Calculated properties

Task: estimate the r2SCAN+rVV10 result for Sb₄₀As₂₆Se₃₄ glass (remark: a learned potential made the glass).
Answer: mean Born effective charge of arsenic -0.48 e, mean Born effective charge of antimony 2.41 e and mean Born effective charge of selenium -2.47 e

Q: What does r²SCAN give for amorphous Hf59Zr41 oxide (remark: a learned potential made the glass)?
A: The ε(0) is 20.470.